Calculated properties

SCAN gives CdPb₅S₆ [C2/m] (remark: doubtful) an effective mass of electrons of 0.22 m0.
r2SCAN+SOC predicts that As₂AuCs₅ [R3̄m] has an effective mass of electrons of 0.48 m0.
r²SCAN predicts that Rb2KAt3 [P-3m1] has an effective mass of electrons of 0.29 m0.
optB88-vdW predicts that MgZnSe2 [Pna21] has an effective mass of electrons of 0.15 m0.
PBEsol+D3(BJ) gives BrH₄P [P4/nmm] an effective mass of electrons of 0.45 m0.
PBEsol gives CdMg₂Te₄Zn [Cm] an effective mass of electrons of 0.13 m0.
rVV10 gives AsSeCl [C2/m] an effective mass of electrons of 0.30 m0.
rev-vdW-DF2 gives Se4TeO [C2] an effective mass of electrons of 0.61 m0.
r2SCAN+D3(BJ) gives a free-standing 2D crystal of Ga₄SSe₃ [C2/m] (3 layers thick) an effective mass of electrons of 0.26 m0.
HSE06+D3 gives Cl₂O₆P₂Te [P3̄] an effective mass of electrons of 2.09 m0.
r²SCAN predicts that AlBa₂Ga₃O₈ [P3] has an effective mass of electrons of 0.41 m0.
PBEsol gives AsInP₂Se₆ [P2₁] an effective mass of electrons of 0.31 m0.
r²SCAN predicts that Cd₂S₃SeZn₂ [R3m] has an effective mass of electrons of 0.16 m0.
LDA gives Ag3AuIn4O8 [R-3m] an effective mass of electrons of 0.82 m0.
r2SCAN+D3(BJ) gives a free-standing 2D crystal of Hf₃PtS₈ [P2/m] (1L) an effective mass of electrons of 0.58 m0.
r2SCAN+D3(BJ) predicts that Al₃F₄GaS₄ [P3m1] has an effective mass of electrons of 0.37 m0.
PBEsol gives Al₂MgSe₂Te₂ [C2] an effective mass of electrons of 0.29 m0.
AK13 predicts that AlGa₂Li₃O₆ [C2/m] has an effective mass of electrons of 0.59 m0.
rev-vdW-DF2 gives a free-standing 2D crystal of S₂Se₈Sn₅ [C2/m] (1L) (remark: doubtful) an effective mass of electrons of 0.34 m0.
r²SCAN predicts that Ga₈S₈Se₃Te [Pmm2] has an effective mass of electrons of 0.47 m0.
SCAN+rVV10 predicts that SSe₃Sn₂ [P1̄] (remark: doubtful) has an effective mass of electrons of 0.36 m0.
PBEsol predicts that Hf₅O₁₄Pb₂Zr [Pm] has an effective mass of electrons of 0.82 m0.
HISS predicts that At₂Bi₃LiO₄ [Amm2] has an effective mass of electrons of 0.33 m0.
r²SCAN predicts that Na5AuBr4 [C2/m] has an effective mass of electrons of 0.67 m0.
PBEsol predicts that RbKGeF6 [P3m1] has an effective mass of electrons of 0.64 m0.
TM gives Ba4SrCa3Te8 [R-3m] (remark: doubtful: the result may have an error that comes from the set-up or the analysis) an effective mass of electrons of 0.38 m0.
LDA gives a free-standing 2D crystal of FI₂KSn [P2₁/m] (1L) an effective mass of electrons of 0.40 m0.
r²SCAN predicts that Cd₂Li₄S₅SeSi₂Te₂ [P1] has an effective mass of electrons of 0.27 m0.
r²SCAN predicts that Br₆CaCsSb [P312] has an effective mass of electrons of 1.26 m0.
r²SCAN predicts that Fe₂SSb₂Se [P1̄] (remark: doubtful) has an effective mass of electrons of 3.71 m0.
GAM predicts that O₁₅Sb₂Sr₅Ta₂ [P3m1] (remark: doubtful) has an effective mass of electrons of 0.68 m0.
r²SCAN predicts that BaGeO₇SiZn₂ [P2₁/m] has an effective mass of electrons of 0.41 m0.